DFT results

formula	space group	theory	shear modulus (Hill average) [GPa]	Young's modulus (Hill average) [GPa]	Poisson's ratio (Hill average)	longitudinal speed of sound in a polycrystal [km/s]	transverse speed of sound in a polycrystal [km/s]	elastic Debye temperature [K]
BaPbF4	P4/mmm, No. 123	PET-MAD-S 1.6 (machine-learned potential)	25.36	67.72	0.335	4.042	2.013	253.8